First-principles data

| Formula | Space group | Case | Functional | Remark | Isotropic ¹³C hyperfine coupling a [MHz] | Axial ¹³C hyperfine coupling b (A∥ = a + 2b) [MHz] |
|---|---|---|---|---|---|---|
| cubic C | No. 227 | In_{C} defect, charge 0, spin 1/2, about C3v symmetry, nucleus: C with 3 C at 1.49 Å and 1 In at 1.95 Å, with the most spin | r2SCAN on HSE06 geometries | in a test radical the isotropic part was over 25% off the all-electron value | 83.1 | 51.8 |